DFT results

compound & symmetry & system & measured & method & remark & result \\
\hline
monoclinic InGaS2 & Cm & sheet, number of layers: 3 & - & HSE03 & - & theoretical band gap 2.34 eV \\
Ga5PAs2Sb2 & Cm & (010) surface, 8.2 Å film & - & PBEsol+D3(BJ) & doubtful: it includes the strain energy of another functional's geometry & surface energy 0.92 J/m2 \\
monoclinic Sc2Co3CuAu3 & Cm & - & - & BEEF-vdW & - & net magnetic moment 0.36 μB/atom \\
hexagonal AuCu2Sn3 & P6_3/mmc & V_Au (q = 0) defect, 36-atom supercell, elemental reference states & - & PBEsol & - & formation energy 1.06 eV \\
A15 Mo3Ge & - & - & - & N12 & - & density of states within about 0.4 eV of the Fermi level 0.518 states/eV per atom \\
orthorhombic CrMoAg6S8 & Amm2 & - & - & PBEsol & - & net magnetic moment 0.12 μB/atom \\
NaCl-type AgCl & - & Te_Cl defect, 12.5% Te-doped & - & PBEsol & - & lattice constant a 5.503 Å; mean distance from the doped site to its 6 nearest neighbours 2.763 Å; change in volume per atom 3.077 % \\
wurtzite GaAs & P6_3mc & In_Ga defect, 1 out of 18 & - & SevenNet-0 (machine-learned potential) & - & substitution energy 0.33 eV \\
trigonal Hf3Nb2Mo3C4 & P3m1 & Ta_Nb defect (next to 3 Hf, 3 Mo and 6 Nb), 16.7% Ta-doped & - & vdW-DF2 & - & density of states within about 0.4 eV of the Fermi level 0.724 states/eV per atom \\
tetragonal PbPdF4 & I4/mcm & - & a = 5.873, c = 10.833 Å (KBrF4 type) & HSE06 & - & lattice constant a 5.938 Å; lattice constant c 10.85 Å \\
ZrNi8Zn3 & P3m1 & neutral Ni vacancy (site 1 of 4), 36-atom cell & - & r2SCAN & - & mean outward shift of the defect site's first shell of neighbours -0.049 Å; largest shift of a host atom 0.105 Å \\
Li2PtO3 & C2/m & - & - & SevenNet-0+D3(BJ) (machine-learned potential) & - & shear modulus (Hill average) 42.19 GPa; Young's modulus (Hill average) 109.9 GPa; Poisson's ratio (Hill average) 0.302; longitudinal speed of sound in a polycrystal 4.389 km/s; transverse speed of sound in a polycrystal 2.337 km/s; elastic Debye temperature 370.9 K \\
tetragonal LaPtBN & P4/nmm & Y_La defect, 1 out of 8 & - & r²SCAN+SOC & - & density of states within about 0.4 eV of the Fermi level 0.272 states/eV per atom \\
tetragonal Ta7Nb & I4/mmm & - & - & r²SCAN+rVV10+SOC & - & density of states within about 0.4 eV of the Fermi level 1.304 states/eV per atom \\
Ti6TaAlC4 & P-6m2 & neutral Ti vacancy (site 2 of 3), 48-atom cell & - & r2SCAN & - & density of states within about 0.4 eV of the Fermi level 0.414 states/eV per atom \\
monoclinic Ta5Co & C2/m & (100) slab, 4.8 Å thick layer & - & HSE06 & doubtful & work function 3.77 eV \\
Se5S3 & P1 & - & - & PBEsol+D3 & doubtful: the gap is so narrow that the bands may be inverted & mean electron effective mass 0.18 m_e \\
hexagonal ZrWN2 & P-6m2 & W_Zr (q = 0) defect, 32-site supercell & - & r2SCAN & - & density of states within about 0.4 eV of the Fermi level 0.383 states/eV per atom \\
C15 NbCo2 & - & Sb_Co defect, 25% Sb-doped & - & PBEsol & - & density of states within about 0.4 eV of the Fermi level 1.290 states/eV per atom \\
orthorhombic BaMg2MnSe4 & Cmcm & V_Se (q = 0) defect (next to 3 Mg and 1 Mn), 32-site supercell & - & HSE06 & - & theoretical widest gap near the Fermi level 1.760 eV; theoretical gap between filled and empty levels 1.760 eV; net spin moment of the cell 0.000 μB; largest spin moment on one atom 4.601 μB \\
triclinic Sr2ZrTaO6 & P-1 & Ta-site vanadium, 1 out of 4 & - & r2SCAN & - & density of states within about 0.4 eV of the Fermi level 0.146 states/eV per atom; spin polarisation near the Fermi level 2.63 %; net spin moment of the cell 2.719 μB; largest spin moment on one atom 2.052 μB \\
Ir5Co4 & I4/mmm & - & - & r2SCAN & not the ground state & density of states within about 0.2 eV of the Fermi level 1.104 states/eV per atom; spin polarisation near the Fermi level -12.75 %; largest spin moment on one atom 1.974 μB \\
monoclinic Ag2Zn2TeO6 & C2/m & - & - & HSE06 & - & onset of strong absorption (10 per μm) 4.729 eV; reflectance at 589 nm 10.77 %; refractive index at 589 nm 1.977; extinction coefficient at 589 nm 0.000; refractive index at 193 nm 2.279; extinction coefficient at 193 nm 0.959 \\
rhombohedral SrMo6Se8 & R-3 & Te_Se defect (3-fold site), 1 out of 16 & - & optPBE-vdW & doubtful: it includes the strain energy of another functional's geometry & substitution energy 1.03 eV \\